tetragonal MgPt₂Ni intermetallic (I4/mmm), (1 0 0) surface, 7.8 Å film | HSE06 (remark: doubtful) | spin polarisation near the Fermi level: -15.30 %
orthorhombic CoSeBr (Pmmn) | rVV10 (remark: doubtful) | spin polarisation near the Fermi level: 3.56 %